Calculated properties

crystal, space group, theory, total magnetic moment per atom [μB per atom]
Be2ZrSiN4, I-42m, r2SCAN, 0.00